Simulation summary

Pt4CuAg in I-4m2; rMS-RPBEl (remark: doubtful: it includes the strain energy of another functional's geometry); mixing energy relative to Pt<sub>2</sub>Ag and Pt<sub>2</sub>Cu in the Fd-3m structure 4.709 meV atom⁻¹